DFT results

We ran PBEsol on Au1 Ni3 Sn3 (space group Cm) and found that its energy of formation is -0.21 eV/atom.
When a neutral Kr interstitial in Ag1 Al1 Cd2 Se4 (space group I-42m) (32-atom supercell) is calculated with HSE06, the theoretical widest gap near the Fermi level is 1.358 eV and the theoretical gap between filled and empty levels is 1.358 eV.
When Hf2 S2 Se1 Ta1 Te5 Ti1 (space group Pm) is calculated with rVV10, the energy of formation is -0.86 eV/atom.
When In1 Mo1 O4(001) (space group P2_1/c) (film thickness 7.3 Å) is calculated with r2SCAN (remark: doubtful: it includes the strain energy of another functional's geometry), the surface energy is 0.55 J/m2.
When Pd7 Sc3(100) (space group C2/m) (film thickness 7.0 Å) is calculated with BEEF-vdW, the work function is 3.84 eV.
When Ag3 Ca2 Y4 (space group Amm2) is calculated with LDA, the density of states within about 0.4 eV of the Fermi level is 1.008 states/eV per atom.
We ran PBEsol on Hf3 Ni1 Ru2 (space group P4/mmm) and found that its density of states within about 0.4 eV of the Fermi level is 0.628 states/eV per atom, its shear modulus (Hill average) is 78.72 GPa, its Young's modulus (Hill average) is 207.9 GPa, its elastic constant C11 is 333.9 GPa, its elastic constant C12 is 124.6 GPa and its elastic constant C13 is 138.0 GPa.
We ran HSE06 on As1 Mo1 Nb5 P7 Ta2 (space group Cm) (middle pair) (remark: doubtful: it includes the strain energy of another functional's geometry) and found that its interaction energy of the pair (negative for attraction) is -0.089 eV.